Calculated properties

formula	system	functional	remark	result
the gas-phase protolysis ScCp2Cl + N2H4 → Sc(NH2NH)CpCl + CpH	-	ωB97X-D3(BJ)	-	entropy of activation at 298 K and 1 bar (singlet pathway, from separated reactants) -181.7 J/(mol K); ZPE contribution to ΔH‡ relative to the separated reactants on the singlet surface -12.8 kJ mol⁻¹
insertion SiH₂I₂(g) + SiHCl(g) → SiH₂ClSiHI₂(g)	-	ωB97X-D3(BJ)	-	entropy of activation at 298 K and 1 bar (singlet pathway, from separated reactants) -164.3 J/(mol K); ZPE contribution to ΔH‡ relative to the separated reactants on the singlet surface 1.8 kJ mol⁻¹
the gas-phase abstraction Pt(CH3)2(CO)2 + NH2 → Pt(CH2)(CH3)(CO)2 + NH3	-	ωB97X-D3(BJ)	-	S(TS) − S(separated reactants) at 298 K and 1 bar on the doublet spin surface -139.5 J/(mol K); ZPE correction to the doublet barrier height measured from the isolated reactants -2.1 kJ mol⁻¹
the gas-phase reaction Al(CH3)I2 → AlI + CH3I	-	PBE0-D3(BJ)	the same calculation in ωB97M-V missed its lab check on main-group barriers	entropy of activation at 298 K and 1 bar for a single step 4 J/(mol K)
gas-phase reaction Hf(OH)₃F + H₂O → Hf(OH)₄ + HF	-	ωB97X-D3(BJ)	-	entropy of activation at 298 K and 1 bar (singlet pathway, from separated reactants) -138.4 J/(mol K); ZPE contribution to ΔH‡ relative to the separated reactants on the singlet surface 0.2 kJ mol⁻¹
gas-phase reaction Al(CH3CH(CH2)CH3)2(Me-amd) → Al(CH3NC(CH2)NCH3)(CH3CH(CH2)CH3) + CH3CH(CH3)CH3	Me-amd: N,N'-dimethylacetamidinate	PBE0-D3(BJ)	the same calculation in ωB97M-V missed its lab check on main-group barriers	entropy of activation at 298 K and 1 bar for a single step -37 J/(mol K)
gas-phase reaction Ta(CH₃)₃Cl₂ + CH₃CH₂OH → Ta(CH₃CH₂O)(CH₃)₃Cl + HCl	-	ωB97X-D3(BJ)	-	entropy of activation at 298 K and 1 bar (singlet pathway, from separated reactants) -182.2 J/(mol K); ZPE contribution to ΔH‡ relative to the separated reactants on the singlet surface -5.4 kJ mol⁻¹
formation of RuHCl₄I from RuCl₄ and HI by gas-phase oxidative addition	-	ωB97X-D3(BJ)	a ground state's spin is unsure; spin-contaminated	transition-state entropy relative to the separated reactants at 298 K and 1 bar for the triplet pathway -125.2 J/(mol K); zero-point vibrational energy (ZPVE) contribution to the enthalpy of activation from the isolated reactants on the triplet surface 5.0 kJ mol⁻¹
formation of Pt(CH₃)₂(NH₂)₂(CO) from Pt(CH₃)₂(CO) and N₂H₄ by gas-phase oxidative addition	-	ωB97X-D3(BJ)	spin-contaminated	entropy of activation at 298 K and 1 bar (singlet pathway, from separated reactants) -172.0 J/(mol K); ZPE contribution to ΔH‡ relative to the separated reactants on the singlet surface -3.2 kJ mol⁻¹
gas-phase reaction Mo(CH₃O)₂F₄ + CH₃OH → Mo(CH₃O)₃F₃ + HF	-	ωB97X-D3(BJ)	-	entropy of activation at 298 K and 1 bar (singlet pathway, from separated reactants) -177.0 J/(mol K); ZPE contribution to ΔH‡ relative to the separated reactants on the singlet surface -0.8 kJ mol⁻¹
gas-phase reaction Al(iPr-amd)(CH3)2 → Al(CH3CH(CH2)NC(CH3)NCH(CH3)CH3)(CH3) + CH4	iPr-amd: N,N'-diisopropylacetamidinate	PBE0-D3(BJ)	the same calculation in ωB97M-V missed its lab check on main-group barriers	entropy of activation at 298 K and 1 bar for a single step -13 J/(mol K)
gas-phase reaction SnCl₂I₂ + HI → SnClI₃ + HCl	-	ωB97X-D3(BJ)	-	entropy of activation at 298 K and 1 bar (singlet pathway, from separated reactants) -151.2 J/(mol K); ZPE contribution to ΔH‡ relative to the separated reactants on the singlet surface -2.6 kJ mol⁻¹
gas-phase reaction Ta(CH₃)₃ClF + HF → Ta(CH₃)₃F₂ + HCl	-	ωB97X-D3(BJ)	-	entropy of activation at 298 K and 1 bar (singlet pathway, from separated reactants) -155.9 J/(mol K); ZPE contribution to ΔH‡ relative to the separated reactants on the singlet surface 1.8 kJ mol⁻¹
the gas-phase ligand exchange WH2Cp2 + AlI3 → WHCp2I + AlHI2	-	ωB97X-D3(BJ)	-	entropy of activation at 298 K and 1 bar (singlet pathway, from separated reactants) -188.0 J/(mol K); ZPE contribution to ΔH‡ relative to the separated reactants on the singlet surface 1.1 kJ mol⁻¹
gas-phase abstraction Rh(MeCp)(chd) + F → Rh(cyclo[C(CH2)CHCHCHCH])(chd) + HF	chd: 1,3-cyclohexadiene	ωB97X-D3(BJ)	-	S(TS) − S(separated reactants) at 298 K and 1 bar on the doublet spin surface -142.3 J/(mol K); ZPE correction to the doublet barrier height measured from the isolated reactants -11.1 kJ mol⁻¹
gas-phase reaction SiHCl₂I + HI → SiCl₂I₂ + H₂	-	ωB97X-D3(BJ)	-	entropy of activation at 298 K and 1 bar (singlet pathway, from separated reactants) -143.8 J/(mol K); ZPE contribution to ΔH‡ relative to the separated reactants on the singlet surface 0.8 kJ mol⁻¹